Simulation summary

At the r²SCAN level, PaCe5N6 (C2/m) shows a net magnetization of 0.00 Bohr magnetons per atom.
At the r²SCAN level, RuNiCeGe2 (P4/nmm) shows a theoretical VBM–CBM gap of 0.00 eV.
According to r²SCAN, SrHF (P4/nmm) has a me* (∥ ab) of 0.69 m_e and an electron effective mass along c of 0.70 m_e.
At the r2SCAN+rVV10 level, C11H15ClN4O (P-1) shows a distance between the nearest hydrogen and nitrogen atoms of 1.00 angstrom, a distance between the nearest carbon and hydrogen atoms of 1.09 angstrom, a distance between the nearest carbon and oxygen atoms of 1.23 angstrom, a distance between the nearest carbon and nitrogen atoms of 1.31 angstrom, a NN C–C separation of 1.40 angstrom and a distance between the nearest carbon and chlorine atoms of 1.75 angstrom.
At the r²SCAN level, Ir4SrB4 (P42/n) shows a resistivity–mean free path product along the worst axis of 38.3 ×10⁻¹⁶ Ω m².
At the r²SCAN level, Ga2Ag2Ca (P4/nmm) shows an ε2^inter(3 eV) of 3.7 and an ε2^inter(5 eV) of 4.9.
At the GW (G0W0@r2SCAN) level, Cu2GaAlTe4 (I-42m) shows a spectral weight of the quasiparticle peak at the VBM of 0.73 and a quasiparticle weight at the conduction band minimum of 0.76.
At the r²SCAN level, MoW4V (P-3m1) shows a resistivity–mean free path product along the worst axis of 10.2 ×10⁻¹⁶ Ω m².